Simulation summary

When the reaction O-H* + benzaldehyde → O-(benzaldehyde·H)* on OH-terminated amorphous Al2O3 (7.2 OH nm⁻²) (1.11 nm² periodic slab, gas held at 10 Pa) is calculated with transition-state theory on r²SCAN+rVV10 (remark: this method missed its lab check on sticking probabilities; a higher saddle may lie on the way; no saddle was found; one patch of a glass that a learned potential made; other bonds change too; the path is probably at a poor site; the slab has a lower form), the log10 of forward reaction events per site per second at 250 °C, disregarding the reverse reaction is 4.3.
When the reaction pyridine → C5H5N(H)* (in which the surface's O-H bond parts, with what it took from the surface in brackets) on a-MoO3 with 4.1 OH/nm² (Mo native oxide model) (1.46 nm² periodic slab, gas held at 10 Pa) is calculated with transition-state theory on ωB97M-V//r²SCAN+rVV10 (remark: r2SCAN+rVV10 missed its lab check on sticking probabilities; no saddle was found; one patch of a glass that a learned potential made), the log10 of forward reaction events per site per second at 250 °C, disregarding the reverse reaction is 4.4.
We ran transition-state theory on optB88-vdW//r²SCAN+rVV10 on the reaction Hf(NMe2)4 → Hf(NMe2)3* + NMe2* (Hf(NMe2)4 = tetrakis(dimethylamido)hafnium) on O-precovered W(110) (θ = 0.5 ML, threefold hollows, 2×1 structure) (1.13 nm² periodic slab, gas held at 10 Pa) (remark: r2SCAN+rVV10 missed its lab check on sticking probabilities; no saddle was found; the adsorbed molecule has a nearly broken bond) and found that its log10 of forward reaction events per site per second at 250 °C, disregarding the reverse reaction is 4.1.
When the reaction O-H* + Mo(C6H6)2 → O-Mo(C6H6)(C6H6·H)* at a full inhibitor layer of bis(dimethylamino)dimethylsilane (bound by SiMe2(NMe2)2 + H* → SiC4H12N* + C2H7N; 2.1 per nm²), less one molecule per cell, on OH-terminated amorphous SiO2 (4.1 OH nm⁻²) (1.45 nm² periodic slab, gas held at 10 Pa) is calculated with transition-state theory on HSE06-D3(BJ)//r²SCAN+rVV10 (remark: not checked against measurements; a spectator ligand has slipped on or left its metal; a structure isn't fully relaxed; one patch of a glass that a learned potential made; the reference layer relaxed to a lower form; the slab has a lower form; with estimated vibrations), the log10 of forward reaction events per site per second at 250 °C, disregarding the reverse reaction is -13.4.
We ran transition-state theory on r²SCAN+rVV10 on the reaction MoCl5 → MoCl4* + Cl* at a full inhibitor layer of 3-hexyne (bound by hexyne → C6H9* + ½ H2; 3.4 per nm²), less one molecule per cell, on clean (0001) surface of cobalt (1.47 nm² periodic slab, gas held at 10 Pa) (remark: not checked against measurements; no saddle was found; the products lie above the transition state; with estimated vibrations) and found that its log10 of forward reaction events per site per second at 400 °C, disregarding the reverse reaction is 4.1.
We ran transition-state theory on r²SCAN+rVV10 on the reaction [C5H4N]* + MoCl5 → Cl* + [C5H4N]MoCl4* at a full inhibitor layer of pyridine (bound by pyridine → C5H4N* + ½ H2; 4.5 per nm²), less one molecule per cell, on clean TiN(100) surface (1.78 nm² periodic slab, gas held at 10 Pa) (remark: not checked against measurements; with estimated vibrations) and found that its log10 of forward reaction events per site per second at 400 °C, disregarding the reverse reaction is 4.0.